PtSnZrSe6 [P3m1] ((0001) biaxial strain, ε = +2%) was studied in HSE06+D3, where its strain along the (0001) plane normal equals -2.031 %.
Within HSE06, Ba3V2O8 [R-3m] (-1% biaxial strain in the (0001) plane) is found to have a strain along the (0001) plane normal of 0.700 %.